compound & space group & system & functional & remark & energy of formation [eV] \\
\hline
Al4NP3 & Amm2 & neutral vacant phosphorus site (site 1 of 2), 32-atom supercell, referenced to the pure elements & PET-OMat-S+D3(BJ) (machine-learned potential) & - & 2.6 \\
inverse spinel TiCo2O4 & Imma & neutral titanium antisite on the cobalt site (6-fold site), 28-atom supercell, referenced to the pure elements & DFT (PBEsol) & not the ground state & -5.7 \\